{"formula": "Co1 Fe2", "sg": "I4/mmm", "xc": "PBEsol", "ν_VRH": 0.294, "polycrystalline P-wave velocity [km/s]": 6.462, "polycrystalline shear wave velocity [km/s]": 3.493, "Debye characteristic temperature from elastic data [K]": 521.2}
{"formula": "Y3MoO6", "sg": "R-3", "case": "+1% biaxial strain in the (10-10) plane", "xc": "PBEsol", "remark": "doubtful: a missing or small moment may come from starting with too little spin, or none", "density of electronic states g(E) within roughly 0.4 eV on either side of the Fermi level [states/eV per atom]": 0.600, "E_strain [meV per atom]": 1.617, "average in-plane stress (tensile positive) [GPa]": 2.236}
{"formula": "Sb2 Te1 Y3", "sg": "P-3m1", "xc": "AM05", "density of electronic states g(E) within roughly 0.2 eV on either side of the Fermi level [states/eV per atom]": 0.308}
{"formula": "Ir2 Nb3 Zr3", "sg": "Pmm2", "case": "sheared by +2.25% between the [100] and [001] axes", "xc": "SOGGA11", "calculated VBM–CBM gap [eV]": 0.00}
{"formula": "Au1 Hg1 Sc1", "sg": "P63/mmc", "xc": "MACE-MPA-0 (machine-learned potential)", "E_f [eV per atom]": -0.56}
{"formula": "wurtzite InN", "sg": "P63mc", "lab value": "a = 3.548 Å (hexagonal), density = 6.88 g/cm³ (hexagonal, 298 K)", "xc": "r²SCAN", "length of lattice vector a [angstrom]": 3.548, "lattice parameter c [angstrom]": 5.722, "calculated density [g/cm^3]": 6.861, "mean distance to the closest neighbouring atom [angstrom]": 2.161, "distance from indium to the closest atom in its first coordination shell [angstrom]": 2.161, "longest In–neighbour distance in the first coordination sphere [angstrom]": 2.171}
{"formula": "ordered ZnTe0.375Se0.625", "sg": "Cm", "xc": "GW (G0W0 from r²SCAN)", "calculated VBM–CBM gap [eV]": 2.01}
{"formula": "Mo1 Rh3 Ti4", "sg": "P4/mmm", "xc": "PET-OMat-S (machine-learned potential)", "compression modulus [GPa]": 177}
{"formula": "KS8", "sg": "C2/m", "case": "at 1.5 GPa", "xc": "OFR2", "density of electronic states g(E) within roughly 0.2 eV on either side of the Fermi level [states/eV per atom]": 0.462}
{"formula": "Be5 Hg3 S7 Se1", "sg": "P3m1", "case": "+2.4% (10-10) biaxial strain, out-of-plane dimension fixed", "xc": "CAM-B3LYP", "calculated E_g^dir [eV]": 3.890}
{"formula": "Ba1 Mn1 O6 W1", "sg": "P312", "xc": "vdW-DF-C09", "total magnetic moment per atom [μB per atom]": 0.33}
{"formula": "As1 Ba2 O6 Sb1", "sg": "Cm", "xc": "r²SCAN", "remark": "doubtful: two programs disagree under PBEsol", "calculated VBM–CBM gap [eV]": 0.92}
{"formula": "Fe1 Mn1 Sn1", "sg": "Pnma", "case": "biaxial ε_∥ = -2.4%, (001) plane", "xc": "HSE06", "density of electronic states g(E) within roughly 0.4 eV on either side of the Fermi level [states/eV per atom]": 0.321, "spin polarization near the Fermi level [%]": -23.64, "largest local magnetic moment (spin contribution) [μB]": 3.787}
{"formula": "Cs1 Na2 P1 Se4", "sg": "I-42m", "xc": "PBEsol", "compression modulus [GPa]": 20}
{"formula": "Ag1 Mg1 Te4 Zn2", "sg": "Ama2", "xc": "HSE06", "volume per atom [Å3/atom]": 30.8}
{"formula": "Cu1 Pt1", "sg": "C2/m", "xc": "r²SCAN", "density of electronic states g(E) within roughly 0.2 eV on either side of the Fermi level [states/eV per atom]": 0.577, "avg. Fermi velocity v_F [10⁵ m/s]": 4.387, "E − E(Pmmn) [meV per atom]": -29.13}